Calculated properties

According to RPBE, cubic indium arsenide (InAs) (space group F-43m) ((111)[11-2] shear at a constant hydrostatic pressure of 8 GPa, other stress components relaxed, stress and strain relative to the hydrostatic state) has a true stress in shear at 21% strain of 2.08 GPa, a true stress in shear at 24.5% strain of 2.11 GPa, a true stress in shear at 28% strain of 2.10 GPa and a true stress in shear at 31.5% strain of 1.94 GPa.